| formula | symmetry | system | method | remark | A_iso(¹H) [MHz] | ¹H anisotropic hyperfine constant b (A∥ = a + 2b) [MHz] | net unpaired spin inside the atomic Voronoi polyhedron [electrons] |
|---|---|---|---|---|---|---|---|
| monoclinic HfO₂ | P2₁/c | Hᵢ–Sc(Hf) pair, charge +1, spin 1/2, about C1 symmetry, nucleus: H with 1 O at 0.98 Å and 1 Sc at 2.27 Å, part of the defect, 2.67 Å from the atom with the most spin | r2SCAN on HSE06 geometries | - | 0.18 | 2.45 | -0.001 |
| c-BN | - | Hᵢ–Va(N) pair, charge +1, spin 1/2, about C3v symmetry, nucleus: H with 1 B at 1.22 Å, part of the defect and with the most spin | r2SCAN on HSE06 geometries | - | 133 | 29.5 | 0.161 |
| zircon-type HfSiO₄ | - | Hᵢ–Si(Hf) pair, charge +2, spin 1/2, about C1 symmetry, nucleus: H with 1 O at 0.98 Å, part of the defect, 2.79 Å from the atom with the most spin | DD-PBE0 on HSE06 geometries | - | 0.09 | 2.75 | -0.001 |
| m-ZrO₂ | - | Hᵢ–Y(Zr) pair, charge +1, spin 1/2, about C1 symmetry, nucleus: H with 1 O at 0.98 Å and 1 Zr at 2.35 Å, part of the defect, 2.93 Å from the atom with the most spin | PBEsol on HSE06 geometries | a lower, rearranged state exists | -0.46 | 1.55 | 0.000 |